Computed values

Au<sub>3</sub>VS<sub>2</sub>Te<sub>2</sub> [#35] by mBEEF -> orientationally averaged effective hole mass (harmonic average) 0.333 m0
ordered In<sub>0.25</sub>Ga<sub>0.75</sub>As [#38] by hybrid DFT (HSE06) -> computed bandgap energy 0.8 eV [measured: In0.25Ga0.75As (alloy, F-43m): band gap 1.18 eV (film, strained on GaAs, optical measurement)]
BaPt4Au [P-6m2] by RPA@r2SCAN -> excess enthalpy over a mechanical mixture of P6/mmm BaPt<sub>5</sub> and P6/mmm BaAu<sub>5</sub> -16.82 meV per atom
SnCd<sub>3</sub>Te<sub>4</sub> [#121] by DFT (LDA) -> orientationally averaged effective hole mass (harmonic average) 0.548 m0
Ag<sub>2</sub>ZnSiO<sub>4</sub> [#82] by hybrid DFT (HSE06) -> electron effective mass m* 0.35 m0
ordered Cd<sub>0.6</sub>Zn<sub>0.4</sub>S<sub>0.8</sub>Se<sub>0.2</sub> [#160], uniaxial ε_[11-20] = -1.5%, ε<sub>⊥</sub> = 0 by DFT (PBEsol) (remark: without LO-TO splitting) -> ω<sub>max</sub>(Γ) 336 cm-1
ZrMn<sub>2</sub>O<sub>6</sub> [#162] by r2SCAN0 (remark: not the ground state) -> computed bandgap energy 4.6 eV
CsAuSe<sub>3</sub> [#15], [001]–[010] shear strain: +1.2% by DFT (PBEsol) -> minimum optical phonon frequency ω<sub>min</sub> at the Γ point (imaginary modes negative) 22.42 cm-1